W2O3I2Br2 [P1]
functional: rev-vdW-DF2
formation energy per atom: -1.39 eV/atom